Computed values

We ran HSE06 on AgBiLa2 (P4/mmm) and found that its mean density of states in a window of roughly ±0.4 eV centred on E_F is 0.707 states/eV per atom. When an aluminum dopant on a boron site in B4BaPt4 (I4/m) (1 in 12) is calculated with HLE17, the mean density of states in a window of roughly ±0.4 eV centred on E_F is 0.282 states/eV per atom. We ran r²SCAN on In substituting for Bi in PtPb3Bi (P42/mnm) (1 in 8) and found that its mean density of states in a window of roughly ±0.4 eV centred on E_F is 0.402 states/eV per atom. When Ta3W (P4/mmm) is calculated with r²SCAN+D3(BJ)-ATM+SOC, the mean density of states in a window of roughly ±0.4 eV centred on E_F is 1.060 states/eV per atom. When a sulfur dopant on an arsenic site (site 2 of 2) in As2SeSiY4 (I-4m2) (1 in 8) is calculated with GGA-PBEsol, the mean density of states in a window of roughly ±0.4 eV centred on E_F is 0.207 states/eV per atom. We ran HSE06 on neutral gold on the niobium site in AuNb2Pt9 (P4/mmm) (24-atom cell) and found that its mean density of states in a window of roughly ±0.4 eV centred on E_F is 0.603 states/eV per atom. We ran optPBE-vdW on a neutral O interstitial in Hf2GaBi3 (P-4m2) (24-atom cell) and found that its mean density of states in a window of roughly ±0.4 eV centred on E_F is 0.462 states/eV per atom. When a gallium dopant on a tin site (site 2 of 2) in AgPd15Sn4 (P4/mmm) (1 in 8) is calculated with N12, the mean density of states in a window of roughly ±0.4 eV centred on E_F is 0.682 states/eV per atom. When an antimony dopant on a germanium site (3-fold site) in Ag2Ca3Ge4 (C2/m) (1 in 12) is calculated with GGA-PBEsol, the mean density of states in a window of roughly ±0.4 eV centred on E_F is 0.366 states/eV per atom. We ran GGA-PBEsol on Y6NiGe2 (P-62m) and found that its mean density of states in a window of roughly ±0.4 eV centred on E_F is 1.258 states/eV per atom, its modulus of rigidity (Hill average) is 27.78 GPa, its polycrystalline Young's modulus (Hill) is 73.16 GPa, its C11 is 97.14 GPa, its C12 is 57.15 GPa and its C13 is 50.20 GPa. We ran HSE06 on a gallium dopant on a tin site (site 4 of 4) in Mg2Sn4Sr (P-1) (1 in 16) and found that its mean density of states in a window of roughly ±0.4 eV centred on E_F is 0.320 states/eV per atom. We ran LDA on Ru substituting for Zr in 1T-ZrTe2 (P-3m1) (1 in 9) and found that its mean density of states in a window of roughly ±0.4 eV centred on E_F is 0.393 states/eV per atom. We ran r²SCAN on As substituting for Si (site 6 of 8) in Mo2Co2Ni3Si8 (R3m) (1 in 24) and found that its mean density of states in a window of roughly ±0.4 eV centred on E_F is 0.440 states/eV per atom. We ran LDA on a silicon dopant on an aluminum site (site 1 of 3) in Ag4Al3 (I4mm) (1 in 15) (remark: doubtful) and found that its mean density of states in a window of roughly ±0.4 eV centred on E_F is 0.327 states/eV per atom. When Ba2CuO6Te (I4/mmm) is calculated with r²SCAN, the mean density of states in a window of roughly ±0.4 eV centred on E_F is 0.079 states/eV per atom, the spin polarization near the Fermi level is -87.15 % and the largest local spin magnetic moment μ_spin is 0.681 Bohr magnetons. When a palladium dopant on a nickel site (site 1 of 4) in CoFe4Ni11 (P4/mmm) (9.09% Pd) is calculated with HSE06, the mean density of states in a window of roughly ±0.4 eV centred on E_F is 0.235 states/eV per atom, the spin polarization near the Fermi level is -25.26 %, the total spin magnetic moment of the cell is 23.48 Bohr magnetons and the largest local spin magnetic moment μ_spin is 3.577 Bohr magnetons. We ran GGA-PBEsol on Fe5MnNi6 (Cm) and found that its mean density of states in a window of roughly ±0.4 eV centred on E_F is 1.164 states/eV per atom, its spin polarization near the Fermi level is -20.08 %, its largest local spin magnetic moment μ_spin is 2.718 Bohr magnetons and its E_mix (ref. NiFe and NiMn, both P2/m) is 20.18 meV atom⁻¹. We ran r²SCAN on a sodium dopant on a calcium site in CaFeNP (P4/nmm) (1 in 8) and found that its mean density of states in a window of roughly ±0.4 eV centred on E_F is 0.307 states/eV per atom. When a neutral V vacancy (site 1 of 3) in NbV3O8 (Pm) (24-atom cell) is calculated with GGA-PBEsol, the mean density of states in a window of roughly ±0.4 eV centred on E_F is 0.294 states/eV per atom, the spin polarization near the Fermi level is 72.26 %, the total spin magnetic moment of the cell is 3 Bohr magnetons and the largest local spin magnetic moment μ_spin is 0.604 Bohr magnetons. When a neutral Ru-on-Ni antisite (next to 11 Ni and 1 Ru) in RuNi8 (I4/mmm) (27-atom cell) is calculated with r²SCAN, the mean density of states in a window of roughly ±0.4 eV centred on E_F is 0.986 states/eV per atom, the spin polarization near the Fermi level is -46.48 % and the largest local spin magnetic moment μ_spin is 1.579 Bohr magnetons. We ran r²SCAN on a lead dopant on an indium site (8-fold site) in ordered In0.5Al0.5As (Amm2) (1 in 12) and found that its mean density of states in a window of roughly ±0.4 eV centred on E_F is 0.284 states/eV per atom. When a selenium dopant on an oxygen site in A-site-ordered perovskite CaMn3O12V4 (1 in 24) is calculated with r²SCAN+rVV10, the mean density of states in a window of roughly ±0.4 eV centred on E_F is 0.290 states/eV per atom, the spin polarization near the Fermi level is 99.92 %, the total spin magnetic moment of the cell is 38 Bohr magnetons and the largest local spin magnetic moment μ_spin is 4.141 Bohr magnetons. When a neutral manganese vacancy in InMnPd6 (P4/mmm) (32-atom cell) is calculated with MGGAC, the mean density of states in a window of roughly ±0.4 eV centred on E_F is 0.770 states/eV per atom, the spin polarization near the Fermi level is -14.12 %, the total spin magnetic moment of the cell is 16.23 Bohr magnetons and the largest local spin magnetic moment μ_spin is 4.193 Bohr magnetons. We ran r²SCAN+rVV10 on Se5V (Cmcm) (remark: doubtful: the k-mesh, or the interpolation on it, may be too coarse) and found that its mean density of states in a window of roughly ±0.4 eV centred on E_F is 0.156 states/eV per atom.